{"compound": "cubic zinc telluride", "observed": "band gap = 2.26 eV (298 K)", "method": "G₀W₀@r2SCAN", "computed Eg (G0W0) [eV]": 2.65}